Simulation summary

Zr4Al3 (P6/mmm), Al_Zr center, 2-fold site with point symmetry -6m2 by PBEsol + dilute-defect thermodynamics (remark: not checked against measurements) → E_f^eff (300 °C, stoichiometric) 1.41 eV, effective defect formation energy E_f,eff from the local Arrhenius slope of concentration at 300 °C, off-stoichiometric with 0.2 at.% excess Al -0.01 eV, effective defect formation energy E_f,eff from the local Arrhenius slope of concentration at 300 °C, off-stoichiometric with 0.2 at.% excess Zr 2.82 eV
a shorted capacitor of wurtzite AlN (0001) between N-ended MoN(0001) electrodes, 8 cation planes thick, NiAs-type MoN strained to fit the film, abrupt single-domain model by PBEsol with a finer k-mesh on r2SCAN+rVV10 geometries (remark: the same calculation in HSE06 missed its lab check; an electrode reconstructed) → Φ_n (P pointing away from the interface) 2.63 eV, electron Schottky barrier height with polarization pointing toward the interface 3.34 eV, depth of the valence-band maximum below the electrode Fermi level (P away from the interface) 1.61 eV, Φ_p (P pointing toward the interface) 0.90 eV
C54 TiSi2(001) under a thin melt-quenched Al2O3 layer, layer of 51 atoms per nm², mean of 2 samples, 157 Å² surface cell, with a the shortest axis and c the longest by PBEsol + Boltzmann transport (remark: the same calculation in r2SCAN missed its lab check on pure metals; a learned potential made the layer; the bare face reconstructs in this cell) → diffuse scattering fraction 1 - p (0 for specular scattering) 0.551, current-direction-averaged slope of film resistivity versus inverse thickness per surface, thick-film limit 9.08 μΩ cm nm, excess resistivity × film thickness per surface, thick-film limit, for current flow along [100] 9.19 μΩ cm nm, excess resistivity × film thickness per surface, thick-film limit, for current flow along [010] 8.97 μΩ cm nm
monoclinic HfO2(001) on amorphous SiO2, mean line of the regular O atoms inside the monoclinic HfO2 in a stack by PBEsol on HSE06 geometries (remark: one small model of the interface) → standard deviation of per-atom O 1s shifts in the initial-state approximation 0.21 eV
quartz (silica) (P3221), vanadium replacing Si, charge 0, spin 1/2, about C2 symmetry, nucleus: Si with 4 O at 1.61 to 1.62 Å, 3.14 Å from the atom with the most spin, mean of 2 alike by HSE (remark: the isotropic part lacks core polarization) → A_iso(²⁹Si) -14.4 MHz, ²⁹Si anisotropic hyperfine parameter b (with A∥ = a + 2b) -1.30 MHz
isolated Ni adatom on H-passivated Si(111) with one H per top-layer Si atom, reacted surface configurations included by rev-vdW-DF2 (remark: the same calculation in r2SCAN+rVV10 missed its lab check; an atom lies within the surface; it reacts with the surface, and a lower structure may well be missing; the program warned about an electronic state) → adatom binding energy E_b, free-atom reference (positive = bound) 4.00 eV
TiN (Fm-3m), under a constant hydrostatic pressure of 4 GPa, in tension along [111], other stresses relaxed, stress and strain counted from the hydrostatic state by r²SCAN → lowest normal-mode frequency of a small supercell at tensile strain ε = 15% (centre-of-mass translations omitted, negative for an unstable mode) 1.54 THz
Ru adatom on Cu(110) by transition-state theory on r2SCAN+rVV10 (remark: this method missed its lab check on barriers; the adatom is metastable, as it's lower once it enters or rearranges the surface) → rate constant k_hop(25 °C) per path, second easiest direction 2.7e-20 s⁻¹, rate constant k_hop(100 °C) per path, second easiest direction 7.9e-14 s⁻¹, rate constant k_hop(250 °C) per path, second easiest direction 1.9e-06 s⁻¹, rate constant k_hop(400 °C) per path, second easiest direction 0.024 s⁻¹
the gas-phase dissociative ionization e⁻ + CH2(SiMe3)2 → CH2SiMe3 + SiMe3⁺ + 2 e⁻, parent molecule: bis(trimethylsilyl)methane by PBE0-D3(BJ)//ωB97X-D3(BJ) (remark: not checked against measurements) → thermochemical threshold E_th(0 K) 10.03 eV
low-density a-InGaZnO4 model with ρ = 5.53 g·cm⁻³, O atom (bonded to 2 In and 2 Zn at 1.91 to 2.25 Å), quenched, defect-free, sample ID 1 by r2SCAN with semicore states (remark: such values missed their lab check; a learned potential made the glass; the sign means little, as η is near 1) → C_Q(¹⁷O) -1.85 MHz
gas-phase reaction SiMe3(NMe2) → SiHMe3 + MeN=CH2 by ωB97M(2)//PBE0-D3(BJ) (remark: not checked against measurements) → one-step activation enthalpy at 298 K 343.4 kJ/mol
bare AlN(10-10), band of the antisymmetric C-H stretch of CH3 bonded to Al and Si (one mode per cell) at the reacting site after the step SiMe3(NMe2) → SiMe3* + NMe2*, cell covering 0.9 square nanometres by GGA-PBEsol (remark: the product may have lower forms) → harmonic wavenumber 2926 1/cm
amorphous oxide with a metal composition of In:Ga:Zn = 2:1:1, O atom (neighbours Zn at 1.93 Å (which has 4 O), Zn at 1.95 Å (4 O), In at 2.14 Å (6 O), Ga at 2.16 Å (5 O); 3.12 Å from the defect) at an O vacancy (charge 0; the missing O was bonded to 1 Ga and 2 Zn; nearest metals Ga at 1.6 Å, Zn at 1.6 Å, Zn at 2.8 Å, Zn at 3.0 Å and Zn at 3.3 Å) by LAK on r2SCAN geometries (remark: such values missed their lab check; a learned potential made the glass) → C_Q(¹⁷O) 1.71 MHz, EFG asymmetry parameter η 0.84
WO2Br2 on W(110) by detailed balance with unit sticking on r2SCAN+rVV10//rev-vdW-DF2 (remark: the same calculation in rev-vdW-DF2 missed its lab check on binding energies; a bond is so stretched that an adsorbate may be little more than its pieces) → log10(k_des/s⁻¹) at 200 °C -37.9, log10(k_des/s⁻¹) at 300 °C -28.1, log10(k_des/s⁻¹) at 400 °C -21.3
amorphous oxide with a metal composition of In:Ga:Zn = 5:1:6, O atom (bonded to 1 In, 1 Ga and 2 Zn; 2.72 Å from the defect) at interstitial H (charge +1; as a hydroxyl; nearest metals Zn at 2.2 Å, Zn at 2.3 Å, Zn at 2.4 Å, In at 2.8 Å and In at 2.9 Å) by HSE06 on r2SCAN geometries (remark: such values missed their lab check; a learned potential made the glass) → C_Q(¹⁷O) -2.44 MHz
the gas-phase reaction SiH2(NHMe2) → SiH2 + HNMe2 by PBE0-D3(BJ) → Si-N bond length to the leaving ligand in the reactant 2.006 Å, total WMBO to the leaving ligand 0.56, relaxed stretching force constant of the bond being broken 133 N/m, QTAIM charge of the leaving ligand in the reactant 0.02 e, electronic dissociation energy to unrelaxed fragments 168 kJ/mol
vacancy of P beside a vacancy of P in the same plane in free-standing monolayer phosphorene by r2SCAN+rVV10 with spin–orbit coupling (remark: such values missed their lab check) → (0/−) acceptor level above the valence band 1.40 eV, (0/−) acceptor level below the conduction band -0.37 eV, charge-state transition energy E(0/-1) on the absolute vacuum scale -3.80 eV
monoclinic CuF2 (P21/c) by optB88-vdW//rev-vdW-DF2 (remark: not checked against measurements; open d shells are described poorly without a U) → Gibbs free energy of formation at 200 °C from solid Cu and F2 gas at 1 bar (harmonic approximation) -1.408 eV atom⁻¹, Gibbs free energy of formation at 300 °C from solid Cu and F2 gas at 1 bar (harmonic approximation) -1.356 eV atom⁻¹, Gibbs free energy of formation at 400 °C from solid Cu and F2 gas at 1 bar (harmonic approximation) -1.305 eV atom⁻¹
Si44N62H26 model of a-SiN:H with 20% hydrogen content, reaction Si-H + CH3OH → Si-OCH3 + H2 of one molecule with one Si-H bond, at one 1.48 Å bond picked as typical, with the attacked Si bonded to 1 H and 3 N, and the leaving H to 1 Si, before the molecule comes by r2SCAN+rVV10 (remark: the glass is a bond-switching model) → Bader charge on the attacked Si atom 2.97 e, partial charge (Bader) on the leaving H -0.68 e
isolated system of one neutral ruthenium atom and one neutral silver atom, lowest-lying state found, measured from the free-atom dissociation limit by scalar-relativistic r2SCAN (remark: not checked against measurements) → pair potential V(r) at r = 0.35 Å 8235.7 eV, pair potential V(r) at r = 0.4 Å 5641.4 eV, pair potential V(r) at r = 0.45 Å 4020.7 eV, pair potential V(r) at r = 0.5 Å 2966.3 eV, pair potential V(r) at r = 0.6 Å 1695.4 eV, pair potential V(r) at r = 0.7 Å 981.3 eV
gas-phase DEA pathway from NbF5(AsH3) to F plus a NbF4(AsH3)⁻ ion consisting of weakly bound subunits by ωB97M-V//ωB97X-D3(BJ) (remark: not checked against measurements; a ground state's spin is unsure) → thermochemical threshold E_th(0 K) 3.76 eV
YAG (Y3Al5O12) (Ia-3d), Na on Y's site by DD-RSH-CAM (remark: a charge may not be stable; the host's gap may be too wide) → (4+/3+) transition level above the valence band 1.02 eV, (4+/3+) transition level below the conduction band 7.07 eV, (3+/2+) triple donor level above the valence band 1.18 eV, (3+/2+) triple donor level below the conduction band 6.91 eV
isolated system of one neutral aluminum atom and one neutral xenon atom, in the lowest electronic state located by scalar-relativistic r2SCAN → HOMO eigenvalue at an interatomic distance of 2 Å -2.80 eV, HOMO eigenvalue at an interatomic distance of 2.2 Å -2.84 eV, HOMO eigenvalue at an interatomic distance of 2.4 Å -2.89 eV, HOMO eigenvalue at an interatomic distance of 2.6 Å -2.95 eV, HOMO eigenvalue at an interatomic distance of 2.8 Å -3.01 eV, HOMO eigenvalue at an interatomic distance of 3 Å -3.08 eV
lanthanum disilicide (I41/amd), Si_i center by r²SCAN (remark: not checked against measurements; a lower path may exist) → migration volume ΔV_m along [001] 12.9 Å³, Vineyard attempt frequency along c 3.0 THz, modulus of the saddle-point imaginary phonon frequency for c-axis migration 1.5 THz
amorphous Ta2O5 with 4.7 OH per nm², tricarbonyl(trimethylenemethane)ruthenium adsorbed on a full inhibitor layer of (dimethylamino)trimethylsilane (bound by SiMe3(NMe2) + H* → SiC3H9* + C2H7N; 3.9 per nm²), 1.27 nm² cell by rev-vdW-DF2//r2SCAN+rVV10 (remark: not checked against measurements; one patch of a glass that a learned potential made; the slab has a lower form) → E_ads of the molecule (negative = bound) -0.48 eV
bare Cu(111) versus methylated amorphous SiO2 (SiOCH model) with 2.8 Si-CH3 per nm² and 1.4 OH per nm², initial uptake of RuO4 after the inhibitor hexafluoroacetylacetone (enol) (100 Pa; a full layer wherever it stays), precursor supplied at 10 Pa by transition-state theory on optB88-vdW//r2SCAN+rVV10 (no better than guessing on published processes) (remark: r2SCAN+rVV10 missed its lab check on sticking probabilities; first steps on ideal surfaces, not a film's selectivity; one patch of a glass that a learned potential made; the slab may have a lower form; this approach missed its lab check on selectivity; uptake on Cu(111) may be too high; uptake on SiOCH may be too low) → log10 of the relative uptake rate on Cu(111) versus SiOCH at 150 °C 12.0, log10 of the relative uptake rate on Cu(111) versus SiOCH at 250 °C 10.5, log10 of the relative uptake rate on Cu(111) versus SiOCH at 350 °C 9.5
4H-SiC (P63mc), interstitial C, net spin 0 μB at charge +2 and 1 μB at charge +1 by HISS (remark: such values missed their lab check) → vertical luminescence energy for conduction-band electron capture, initial defect charge +2 1.92 eV, vertical photoionisation energy for electron release from charge state +1 3.11 eV, vertical emission energy for radiative capture of a hole by the defect in charge state +1 0.57 eV, vertical photoionisation energy for hole release from charge state +2 1.76 eV
interstitial H in amorphous In-Ga-Zn-O with an In:Ga:Zn atomic ratio of 1:3:6, site-averaged value by HISS (remark: a learned potential made the glass; not checked against measurements) → depth of the (+1/-1) level below the conduction band edge with only the hydride included in charge state -1 -0.25 eV
amorphous In-Ga-Zn oxide (In:Ga:Zn = 1:1:4), O atom (bonded to 3 In; to 3 In and 1 Zn without the defect; 2.49 Å from the defect) at interstitial H (charge -1; as H on metal; nearest metals Zn at 1.6 Å, Zn at 1.8 Å, In at 2.9 Å, Zn at 3.0 Å and In at 3.3 Å) by HSE06 on r2SCAN geometries (remark: such values missed their lab check; a learned potential made the glass; usually not the lowest form at this charge) → C_Q(¹⁷O) 4.67 MHz
clean C54-TiSi2(001) surface, reaction MoO2Cl2 → MoO2Cl* + Cl* at a full inhibitor layer of butanethiol (bound by BuSH → C4H9S* + H*; 5.1 per nm²), less one molecule per cell,, cell footprint 1.57 nm² by optB88-vdW//r2SCAN+rVV10 (remark: not checked against measurements; from a constrained structure, not a true saddle; the slab has a lower form) → E_TS relative to the separated reactants -2.08 eV
wurtzite AlN in which Zn replaces 6.25% of the cations and 2.08% of the N sites are left vacant for charge compensation, no applied stress, one SQS realization with cell contents Al45Zn3N47, uniformly poled (one domain) by HSE (remark: the same calculation in r2SCAN+rVV10 missed its lab check) → piezoelectric coefficient d33 5.9 pm/V, piezoelectric coefficient d31 -2.3 pm/V, piezoelectric coefficient d15 -2.9 pm/V, substrate-clamped piezoelectric response d33,f along c 4.47 pm/V
a-Si2N2O, one He atom, lowest-energy interstitial site of one cell, centre 2.48 Å from the nearest pristine host atom, shortest contact with the host He···O 2.50 Å by r2SCAN+rVV10 (remark: not checked against measurements; a learned potential made the glass) → ΔE_sol (free gas → dissolved state, negative if exothermic) 0.08 eV, solution-energy zero-point correction ΔE_ZPE 0.04 eV